{"formula": "gaseous GeH3Et", "case": "name: ethylgermane", "xc": "r2SCAN-D4//ωB97X-D3(BJ)", "remark": "not checked against measurements", "vertical IP [eV]": 10.25, "adiabatic ionization energy (AIE) [eV]": 9.20}
{"formula": "gaseous Mo(CO)2(PMe3)", "case": "name: dicarbonyl(trimethylphosphine)molybdenum", "xc": "PBE0-D3(BJ)//ωB97X-D3(BJ)", "remark": "not checked against measurements", "vertical IP [eV]": 6.84, "adiabatic ionization energy (AIE) [eV]": 6.52, "vertical EA [eV]": 0.78, "EA_adiab [eV]": 0.84, "anion VDE [eV]": 0.87}